DFT results

Calculations on FeCo3Ga2 (Cmmm) with LDA yield a magnetization M of 0.8 μ_B/atom. With LAK, we obtain for NaCdInS3 (Cm) (remark: doubtful: it includes the strain energy of another functional's geometry) a formation energy of -1.1 eV atom⁻¹. With r2SCAN+D3(BJ), we obtain for Nb4Se3S3 (Pm) ((1,1) superlattice) (remark: doubtful: it includes the strain energy of another functional's geometry) a formation energy of -1.2 eV atom⁻¹. With PBEsol+U, we obtain for Eu4As2O (I4/mmm) a N(E) within ~0.4 eV of E_F of 0.086 states/eV per atom, a spin polarization near the Fermi level of 94.12 % and a largest single-site spin moment (m_max) of 6.754 Bohr magnetons. With PBEsol, we obtain for Co4Mn2GaSi (P4/nmm) ((2,2) superlattice) a calculated density of 8.408 g/cm3, an average nearest-neighbor distance ⟨d_NN⟩ of 2.403 angstrom, a cell parameter a of 3.947 angstrom, a lattice constant c of 11.24 angstrom, an average bond length from Ga to its 8 closest atoms of 2.450 angstrom and an average bond length from Si to its 8 closest atoms of 2.397 angstrom. Calculations on ZrNiAuSi2 (I-4m2) with PET-OMat-S (machine-learned potential) yield a formation energy of -0.6 eV atom⁻¹. Calculations on Ba2ZrTiO6 (P4mm) ((1,1) superlattice) with HSE06+BSE yield a lowest direct exciton binding energy of 0.621 eV and a real part of the complex refractive index at 589 nm with excitonic effects of 2.274. Calculations on MgIrRuCoC (Pmm2) ((2,2) superlattice) with MACE-MPA-0 (machine-learned potential) yield a G_Hill of 98.41 GPa, a VRH Young's modulus of 255.4 GPa, a Hill-averaged Poisson ratio of 0.297, a polycrystalline longitudinal sound velocity of 5.744 km/s, a polycrystalline shear wave velocity of 3.084 km/s and a Debye temperature from elastic constants of 442.1 K. With LDA, we obtain for HfTiInGa (P4mm) a N(E) within ~0.4 eV of E_F of 0.740 states/eV per atom. With PET-MAD-S 1.6 (machine-learned potential), we obtain for RuGe (Pm-3m) a formation energy of -0.2 eV atom⁻¹. Calculations on AlGaSnBi2 (P4/nmm) ((1,1) superlattice) with PBEsol yield an atomic volume of 26 Å³/atom. With PBEsol+D3, we obtain for an ultrathin sheet of SnHgSe2 (bilayer, parallel stacking, Se above a hollow site) (remark: doubtful) an electron work function of 4.3 eV.